Computed values

[rVV10] PdSe₆Ta₂ [C2/m, monoclinic], phosphorus-for-selenium substitution (site 2 of 3), 1/18 substitution: substitution energy E_sub = 1.17 eV
[PBEsol] (100) Bi₂Se₃ surface [P2₁/m, monoclinic], d_slab = 7.2 Å: ionization potential (IP) = 5.64 eV
[MACE-MPA-0 (machine-learned potential)] Ga₃Hf₃Sb₃Zr₇ [P6̄2m, hexagonal], neutral antisite gallium on the hafnium sublattice, 32-atom supercell, elemental reference states: E_form = 1.02 eV
[PBEsol+DMFT] (100) CoLaSr surface [Cmcm, orthorhombic], d_slab = 3.9 Å: long-time d-shell moment in the paramagnet (maximum over sites) = 0.210 μ_B, instantaneous d-shell moment (maximum over sites) = 1.393 μ_B
[PBEsol] LaYScGa2 [F222]: atomic volume = 24.9 A^3/atom
[optB88-vdW] Y8ZnTe4Se3 [R-3m], neutral Te vacancy (site 1 of 2), 32-atom cell: DOS near EF (about ±0.4 eV) = 0.544 states/eV per atom
[HSE06] ordered Ga₀.₁₂₅Al₀.₈₇₅As [Amm2, orthorhombic], neutral aluminum vacancy (site 2 of 4), simulation box of 64 atoms: theoretical largest Eg near the Fermi energy = 1.103 eV, total magnetization of the cell = 3 μ_B, largest atomic spin magnetic moment = 0.281 μ_B
[TASK] CaLaPt2Ni6B2 [P6/mmm] (remark: doubtful: the average over energy may be far from the value at the Fermi level itself, and can even change the other way): DOS near EF (about ±0.4 eV) = 0.354 states/eV per atom